When ZrSi₂CGe₂ (space group Imm2, No. 44) is calculated with PET-MAD-S 1.6 (machine-learned potential), the V/N is 18.8 Å^3/atom.